DFT results

C15H12N2O4S [P-1] by r2SCAN+rVV10 → me* (DOS) 12 m₀, CB effective density of states at room temperature 1.1e+21 cm⁻³, energy separation to the next conduction band 0.00 eV, hole effective mass 2.9 m₀, valence-band density-of-states effective mass 4.3 m₀, effective DOS Nv (T = 300 K) 2.2e+20 cm⁻³
LaMgGeF [P4/nmm] by r2SCAN → me* (DOS) 0.42 m₀, CB effective density of states at room temperature 6.8e+18 cm⁻³, energy separation to the next conduction band 0.35 eV, hole effective mass 0.41 m₀, valence-band density-of-states effective mass 1.5 m₀, effective DOS Nv (T = 300 K) 4.4e+19 cm⁻³
Sb2OS2 [P4/nmm] by r2SCAN+rVV10 → me* (DOS) 2.9 m₀, CB effective density of states at room temperature 1.3e+20 cm⁻³, energy separation to the next conduction band 0.00 eV, hole effective mass 0.049 m₀, valence-band density-of-states effective mass 0.47 m₀, effective DOS Nv (T = 300 K) 8.1e+18 cm⁻³
Rb₂NaYbBr₆ [Fm-3m] by r2SCAN+rVV10 → me* (DOS) 9.0 m₀, CB effective density of states at room temperature 6.8e+20 cm⁻³, energy separation to the next conduction band of the same spin 4.51 eV, hole effective mass 1.9 m₀, valence-band density-of-states effective mass 5.6 m₀, effective DOS Nv (T = 300 K) 3.3e+20 cm⁻³
CsNa₂LiH₄ [Cmcm] by r2SCAN → me* (DOS) 2.5 m₀, CB effective density of states at room temperature 9.7e+19 cm⁻³, energy separation to the next conduction band 0.33 eV, hole effective mass 1.8 m₀, valence-band density-of-states effective mass 2.2 m₀, effective DOS Nv (T = 300 K) 8.2e+19 cm⁻³
Rb₃LaAc₂O₆ [C2/m] by r2SCAN → me* (DOS) 0.69 m₀, CB effective density of states at room temperature 1.4e+19 cm⁻³, energy separation to the next conduction band 0.75 eV, hole effective mass 1.6 m₀, valence-band density-of-states effective mass 4.4 m₀, effective DOS Nv (T = 300 K) 2.3e+20 cm⁻³
Ba₃AlF₉ [Pnma] by r2SCAN → me* (DOS) 0.50 m₀, CB effective density of states at room temperature 8.9e+18 cm⁻³, energy separation to the next conduction band 0.42 eV, hole effective mass 3.7 m₀, valence-band density-of-states effective mass 10 m₀, effective DOS Nv (T = 300 K) 8.1e+20 cm⁻³
C8H9NO [P-1] by r2SCAN+rVV10 → me* (DOS) 2.4 m₀, CB effective density of states at room temperature 9.5e+19 cm⁻³, energy separation to the next conduction band 0.24 eV, hole effective mass 9.1 m₀, valence-band density-of-states effective mass 13 m₀, effective DOS Nv (T = 300 K) 1.2e+21 cm⁻³
C₁₆H₁₂O₂S [P-1] by r2SCAN+rVV10 → me* (DOS) 4.8 m₀, CB effective density of states at room temperature 2.6e+20 cm⁻³, energy separation to the next conduction band 0.23 eV, hole effective mass 9.0 m₀, valence-band density-of-states effective mass 9.4 m₀, effective DOS Nv (T = 300 K) 7.3e+20 cm⁻³
BaCoTeO₆ [C2] by r2SCAN+U → me* (DOS) 11 m₀, CB effective density of states at room temperature 9e+20 cm⁻³, energy separation to the next conduction band of the same spin 0.09 eV, hole effective mass 8.8 m₀, valence-band density-of-states effective mass 7.0 m₀, effective DOS Nv (T = 300 K) 4.6e+20 cm⁻³
C₁₄H₁₈Cl₄MoN₂ [C2/m] by r2SCAN+rVV10 → me* (DOS) 4.4 m₀, CB effective density of states at room temperature 2.3e+20 cm⁻³, energy separation to the next conduction band of the same spin 2.27 eV, opposite-spin CB edge relative to the overall CB minimum 0.82 eV, hole effective mass 5.9 m₀, valence-band density-of-states effective mass 5.6 m₀
Ba₂InTe₄ [P-1] by r2SCAN+rVV10 → me* (DOS) 2.4 m₀, CB effective density of states at room temperature 9.6e+19 cm⁻³, energy separation to the next conduction band 0.00 eV, hole effective mass 2.0 m₀, valence-band density-of-states effective mass 3.2 m₀, effective DOS Nv (T = 300 K) 1.5e+20 cm⁻³
Na3Ag3HgCl8 [R-3m] by r2SCAN → me* (DOS) 0.58 m₀, CB effective density of states at room temperature 1.1e+19 cm⁻³, energy separation to the next conduction band 1.37 eV, hole effective mass 4.0 m₀, valence-band density-of-states effective mass 10 m₀, effective DOS Nv (T = 300 K) 8.1e+20 cm⁻³
Ba₃Te₂F₂ [C2/m] by r2SCAN+rVV10 → me* (DOS) 0.51 m₀, CB effective density of states at room temperature 9.1e+18 cm⁻³, energy separation to the next conduction band 1.09 eV, hole effective mass 0.81 m₀, valence-band density-of-states effective mass 1.4 m₀, effective DOS Nv (T = 300 K) 4.2e+19 cm⁻³
C₁₁H₈N₃NiS₄ [P-1] by r2SCAN+rVV10 → me* (DOS) 5.3 m₀, CB effective density of states at room temperature 3e+20 cm⁻³, energy separation to the next conduction band of the same spin 0.02 eV, opposite-spin CB edge relative to the overall CB minimum 0.95 eV, hole effective mass 17 m₀, valence-band density-of-states effective mass 6.2 m₀
CsMn₄As₃ [P4/mmm] by r2SCAN → me* (DOS) 2.0 m₀, CB effective density of states at room temperature 7.3e+19 cm⁻³, energy separation to the next conduction band of the same spin 0.03 eV, hole effective mass 0.97 m₀, valence-band density-of-states effective mass 2.8 m₀, effective DOS Nv (T = 300 K) 1.2e+20 cm⁻³
DyTm₂N₃ [P-3m1] by r2SCAN → me* (DOS) 0.58 m₀, CB effective density of states at room temperature 1.1e+19 cm⁻³, energy separation to the next conduction band 3.57 eV, hole effective mass 0.48 m₀, valence-band density-of-states effective mass 1.1 m₀, effective DOS Nv (T = 300 K) 2.9e+19 cm⁻³
Tl2BiCuCl6 [I4mm] by r2SCAN+rVV10 → me* (DOS) 1.0 m₀, CB effective density of states at room temperature 2.6e+19 cm⁻³, energy separation to the next conduction band 1.10 eV, hole effective mass 0.57 m₀, valence-band density-of-states effective mass 1.4 m₀, effective DOS Nv (T = 300 K) 4.2e+19 cm⁻³
Tl₂(HF₂)₂F [P-1] by r2SCAN → me* (DOS) 3.5 m₀, CB effective density of states at room temperature 1.7e+20 cm⁻³, energy separation to the next conduction band 2.51 eV, hole effective mass 5.0 m₀, valence-band density-of-states effective mass 9.6 m₀, effective DOS Nv (T = 300 K) 7.5e+20 cm⁻³
Ca₂CrRuO₆ [P2₁/c] by r2SCAN+U → me* (DOS) 2.8 m₀, CB effective density of states at room temperature 1.2e+20 cm⁻³, energy separation to the next conduction band of the same spin 0.00 eV, opposite-spin CB edge relative to the overall CB minimum 1.32 eV, hole effective mass 4.3 m₀, valence-band density-of-states effective mass 7.4 m₀
RaBe(PO4)F [Cc] by r2SCAN → me* (DOS) 0.42 m₀, CB effective density of states at room temperature 6.9e+18 cm⁻³, energy separation to the next conduction band 1.44 eV, hole effective mass 9.4 m₀, valence-band density-of-states effective mass 18 m₀, effective DOS Nv (T = 300 K) 1.9e+21 cm⁻³
Cs₃SbSe₃ [P2₁3] by r2SCAN+rVV10 → me* (DOS) 11 m₀, CB effective density of states at room temperature 9.2e+20 cm⁻³, energy separation to the next conduction band 0.00 eV, hole effective mass 12 m₀, valence-band density-of-states effective mass 14 m₀, effective DOS Nv (T = 300 K) 1.3e+21 cm⁻³
Cu₃P₁₁ [Cm] by r2SCAN → me* (DOS) 2.1 m₀, CB effective density of states at room temperature 7.8e+19 cm⁻³, energy separation to the next conduction band 0.24 eV, hole effective mass 0.49 m₀, valence-band density-of-states effective mass 0.75 m₀, effective DOS Nv (T = 300 K) 1.6e+19 cm⁻³
NaAlTe₂ [I-42d] by r2SCAN+rVV10 → me* (DOS) 0.28 m₀, CB effective density of states at room temperature 3.7e+18 cm⁻³, energy separation to the next conduction band 0.06 eV, hole effective mass 0.62 m₀, valence-band density-of-states effective mass 0.63 m₀, effective DOS Nv (T = 300 K) 1.2e+19 cm⁻³
Cs₂(SH)Cl [P4/nmm] by r2SCAN+rVV10 → me* (DOS) 0.59 m₀, CB effective density of states at room temperature 1.1e+19 cm⁻³, energy separation to the next conduction band 0.27 eV, hole effective mass 6.7 m₀, valence-band density-of-states effective mass 9.0 m₀, effective DOS Nv (T = 300 K) 6.8e+20 cm⁻³
Ca2GeTe4 [Pnma] by r2SCAN+rVV10 → me* (DOS) 1.1 m₀, CB effective density of states at room temperature 2.8e+19 cm⁻³, energy separation to the next conduction band 0.13 eV, hole effective mass 0.86 m₀, valence-band density-of-states effective mass 1.4 m₀, effective DOS Nv (T = 300 K) 4e+19 cm⁻³
BaZn(BO₃)F [P-6] by r2SCAN → me* (DOS) 0.50 m₀, CB effective density of states at room temperature 9e+18 cm⁻³, energy separation to the next conduction band 2.36 eV, hole effective mass 2.6 m₀, valence-band density-of-states effective mass 4.5 m₀, effective DOS Nv (T = 300 K) 2.4e+20 cm⁻³
RbAgCuBr₆ [Cm] by r2SCAN+rVV10 → me* (DOS) 3.1 m₀, CB effective density of states at room temperature 1.4e+20 cm⁻³, energy separation to the next conduction band of the same spin 0.13 eV, hole effective mass 0.54 m₀, valence-band density-of-states effective mass 3.8 m₀, effective DOS Nv (T = 300 K) 1.9e+20 cm⁻³
P4S3I2 [P-1] by r2SCAN+rVV10 → me* (DOS) 4.6 m₀, CB effective density of states at room temperature 2.4e+20 cm⁻³, energy separation to the next conduction band 0.00 eV, hole effective mass 4.9 m₀, valence-band density-of-states effective mass 4.5 m₀, effective DOS Nv (T = 300 K) 2.4e+20 cm⁻³
Sr₃CrO₅ [I4/mcm] by r2SCAN+U → me* (DOS) 2.9 m₀, CB effective density of states at room temperature 1.2e+20 cm⁻³, energy separation to the next conduction band of the same spin 0.62 eV, hole effective mass 25 m₀, valence-band density-of-states effective mass 26 m₀, effective DOS Nv (T = 300 K) 3.3e+21 cm⁻³
BaAc₂BeS₅ [I4/mcm] by r2SCAN → me* (DOS) 0.70 m₀, CB effective density of states at room temperature 1.5e+19 cm⁻³, energy separation to the next conduction band 0.27 eV, hole effective mass 0.88 m₀, valence-band density-of-states effective mass 1.6 m₀, effective DOS Nv (T = 300 K) 4.9e+19 cm⁻³
CaAlCl₅ [C2/c] by r2SCAN+rVV10 → me* (DOS) 0.52 m₀, CB effective density of states at room temperature 9.4e+18 cm⁻³, energy separation to the next conduction band 0.65 eV, hole effective mass 10 m₀, valence-band density-of-states effective mass 12 m₀, effective DOS Nv (T = 300 K) 1.1e+21 cm⁻³